Calculations on the (111) surface of Ca3Sc8In3S16 [C2/m] with r2SCAN+rVV10 yield a surface energy of 0.6 J/m^2.
Calculations on the (111) surface of Cd20PdSe21 [C2/m] with r2SCAN yield a surface energy of 0.4 J/m^2.
Calculations on the (110) surface of Ti2RuCu2 [I4/mmm] with r2SCAN yield a surface energy of 2.0 J/m^2.
Calculations on the (0001) surface of Hf4P2N3 [R-3m] with r2SCAN yield a surface energy of 0.4 J/m^2.
Calculations on a (100)-oriented surface of AlCu₄Ga₃Te₈ [No. 5] with r2SCAN+rVV10 yield a surface energy of 0.6 J/m^2.